crystal; space group; system; functional; shortest distance from Re to the nearest Re [Å]; shortest distance from Re to the nearest Al [Å]; shortest distance from Al to the nearest Al [Å]
aluminum (Al); Fm3̄m; random distribution of Re on the Al sublattice, concentration of 12.0 per 100 host sites; PBEsol; 2.56; 2.56; 2.54